First-principles data

Calculations on AgBiSCl₂ (Cmcm, orthorhombic) with r2SCAN meta-GGA yield a density-of-states mass of the electrons of 0.61 mₑ, a density-of-states mass of the holes of 1.37 mₑ, a mean hole mass in r2SCAN of 1.09 mₑ, an electrons' least distance to the next band, among the states near their edge of 0.65 eV, an electron mass in the lightest direction of 0.21 mₑ and an electron mass in the heaviest direction of 2.68 mₑ.
Calculations on Li₂NbOF₅ (Cm, monoclinic) with r2SCAN+rVV10 yield a density-of-states mass of the electrons of 15.58 mₑ, a density-of-states mass of the holes of 9.23 mₑ, an electrons' least distance to the next band, among the states near their edge of 0.90 eV, an electron mass in the lightest direction of 5.22 mₑ, a distance from the electrons' edge to the other spin's of 0.00 eV and an electrons' distance to the next band at their edge of 1.09 eV.